Simulation summary

At the PBE+D3(BJ) level, LiPO2H2 (C2/m) shows a calculated Eg^dir of 5.221 eV.